Relaxed structures from a DFT study of these cases:
- the etch step (*Si)2(*SiH)Si(OH) + H2O2(g) → (*Si)(*SiH)Si(OH)2 + *Si(OH) (H2O2 breaking the Si-Si back bond) on Si(100)-(2×1), with one H on each dimer atom
- the etch step H2O2(g) → H2O (near the surface, with no covalent bond to it) + O (on the site's neighbour Si and the site's own Si), with the surface's Si-Si (the named bond) parted (the first reaction of H2O2 near the Si-Si back bond of (*Si)2(*SiH)Si(OH)) on Si(100)-(2×1), with one H on each dimer atom

They can include metastable forms, forms that only their symmetry keeps from distorting, and reference structures, such as a clean host or a free molecule. Many lattices were held, and may come from another functional. Learned potentials proposed many of the starting structures, and made any amorphous part.

A slab (26 H, 3 O and 56 Si atoms), relaxed in r2SCAN+rVV10 with the first 32 atoms held:
85
Lattice="10.8715 0 0 0 10.8715 0 0 0 27.5" pbc="T T F"
H 0.806 0.806 6.005
H 6.239 0.804 6
H 1.912 1.912 6.005
H 7.35 1.914 6
H 3.524 3.524 6.005
H 8.957 3.522 6
H 4.63 4.63 6.005
H 10.068 4.632 6
H 0.804 6.239 6
H 6.242 6.242 6.005
H 7.348 7.348 6.005
H 1.914 7.35 6
H 3.522 8.957 6
H 8.959 8.959 6.005
H 4.632 10.068 6
H 10.066 10.066 6.005
Si 0 0 6.928
Si 5.436 0 6.928
Si 2.718 2.718 6.928
Si 8.154 2.718 6.928
Si 0 5.436 6.928
Si 5.436 5.436 6.928
Si 2.718 8.154 6.928
Si 8.154 8.154 6.928
Si 4.077 1.359 8.287
Si 9.513 1.359 8.287
Si 1.359 4.077 8.287
Si 6.795 4.077 8.287
Si 4.077 6.795 8.287
Si 9.513 6.795 8.287
Si 1.359 9.513 8.287
Si 6.795 9.513 8.287
Si 2.724 0.017 9.623
Si 8.126 0.024 9.636
Si 5.443 2.7 9.646
Si 2.695 5.45 9.643
Si 0.034 8.104 9.64
Si 5.422 8.17 9.63
Si 10.85 2.746 9.655
Si 8.19 5.406 9.661
Si 1.364 1.384 10.947
Si 4.042 4.058 10.939
Si 6.78 6.776 10.926
Si 9.508 9.487 10.879
Si 4.097 9.571 10.995
Si 6.793 1.374 11.07
Si 9.548 4.086 11.126
Si 1.37 6.767 11.097
Si 5.397 5.416 12.246
Si 8.172 8.125 12.212
Si 10.848 10.854 12.184
Si 2.711 2.726 12.324
Si 2.741 8.239 12.348
Si 8.131 2.733 12.479
Si 5.446 10.863 12.452
Si 0.074 5.393 12.587
Si 4.211 6.918 13.597
Si 1.262 9.549 13.647
Si 9.525 1.223 13.656
Si 4.019 1.381 13.735
Si 6.682 4.154 13.746
Si 9.441 6.843 13.723
Si 6.901 9.438 13.676
Si 1.432 3.888 13.938
O 3.135 6.133 14.606
Si 2.169 0.43 14.879
Si 0.39 2.055 14.925
Si 7.635 5.949 14.944
Si 5.986 7.693 14.908
Si 10.364 8.645 14.912
Si 8.657 10.339 14.913
Si 5.052 3.055 15.043
H 2.99 6.53 15.482
Si 3 4.053 15.782
H 2.537 0.026 16.278
H 10.832 2.343 16.321
H 5.679 2.443 16.258
H 7.999 5.585 16.345
H 5.525 8.077 16.277
H 10.777 8.291 16.303
H 8.277 10.734 16.301
H 2.861 1.989 16.835
O 2.591 2.906 16.936
O 2.922 5.339 16.851
H 2.769 5.018 17.746

A slab (26 H, 3 O and 56 Si atoms), relaxed in r2SCAN+rVV10 with the first 32 atoms held:
85
Lattice="10.8715 0 0 0 10.8715 0 0 0 27.5" pbc="T T F"
H 0.806 0.806 6.005
H 6.239 0.804 6
H 1.912 1.912 6.005
H 7.35 1.914 6
H 3.524 3.524 6.005
H 8.957 3.522 6
H 4.63 4.63 6.005
H 10.068 4.632 6
H 0.804 6.239 6
H 6.242 6.242 6.005
H 7.348 7.348 6.005
H 1.914 7.35 6
H 3.522 8.957 6
H 8.959 8.959 6.005
H 4.632 10.068 6
H 10.066 10.066 6.005
Si 0 0 6.928
Si 5.436 0 6.928
Si 2.718 2.718 6.928
Si 8.154 2.718 6.928
Si 0 5.436 6.928
Si 5.436 5.436 6.928
Si 2.718 8.154 6.928
Si 8.154 8.154 6.928
Si 4.077 1.359 8.287
Si 9.513 1.359 8.287
Si 1.359 4.077 8.287
Si 6.795 4.077 8.287
Si 4.077 6.795 8.287
Si 9.513 6.795 8.287
Si 1.359 9.513 8.287
Si 6.795 9.513 8.287
Si 2.724 0.02 9.619
Si 8.125 0.024 9.636
Si 5.445 2.701 9.648
Si 2.699 5.445 9.643
Si 0.032 8.108 9.639
Si 5.425 8.165 9.628
Si 10.853 2.745 9.653
Si 8.181 5.411 9.668
Si 1.365 1.382 10.947
Si 4.046 4.055 10.945
Si 6.761 6.769 10.947
Si 9.506 9.49 10.879
Si 4.107 9.576 10.982
Si 6.794 1.374 11.073
Si 9.546 4.081 11.12
Si 1.374 6.768 11.089
Si 8.173 8.121 12.209
Si 10.842 10.862 12.183
Si 2.73 2.704 12.326
Si 5.357 5.425 12.285
Si 2.735 8.262 12.326
Si 8.132 2.739 12.481
Si 5.449 10.858 12.454
Si 0.076 5.39 12.579
Si 4.185 6.976 13.635
Si 1.272 9.576 13.637
Si 9.539 1.245 13.666
Si 6.679 4.156 13.746
Si 9.446 6.844 13.721
Si 6.915 9.441 13.674
Si 4.021 1.355 13.756
Si 1.468 3.883 13.932
H 2.191 6.349 14.507
O 3.108 6.429 14.804
Si 2.185 0.412 14.936
Si 0.423 2.051 14.941
Si 7.64 5.947 14.942
Si 6 7.701 14.919
Si 10.38 8.651 14.896
Si 8.672 10.347 14.91
Si 5.096 3.008 15.05
Si 3.055 3.978 15.835
H 5.746 2.403 16.251
H 10.835 2.372 16.323
H 8.004 5.587 16.343
H 5.559 8.094 16.29
H 10.795 8.293 16.286
H 8.291 10.725 16.302
H 2.523 10.776 16.293
O 2.66 2.64 16.743
H 3.076 6.015 16.687
O 2.97 5.115 17.018
H 2.209 2.839 17.571
